According to Meep, on r2SCAN+D4 with the gap of HSE06, rhombohedral platinum dioxide in R3̄m has a 248 nm extinction ratio as a wire-grid polarizer of 35.0 dB and a TM transmittance of the wire-grid polarizer at 248 nm of 43 %. According to Meep, on r2SCAN+D4, rhombohedral Li₂LuCu₂Te₄ in R3̄m (gap: HSE06, wavelength: 248, period: 100, width: 30, height: 200) has a 248 nm extinction ratio as a wire-grid polarizer of 63.5 dB and a TM transmittance of the wire-grid polarizer at 248 nm of 30 %. According to Meep, on r2SCAN+D4 with the gap of HSE06, Li4Cu2Te3 in P-3m1 has a 248 nm extinction ratio as a wire-grid polarizer of 28.1 dB and a TM transmittance of the wire-grid polarizer at 248 nm of 45 %. According to Meep, on r2SCAN with the gap of HSE06, orthorhombic CaLaAgSe₂S in Cmcm has a 248 nm extinction ratio as a wire-grid polarizer of 51.4 dB and a TM transmittance of the wire-grid polarizer at 248 nm of 41 %.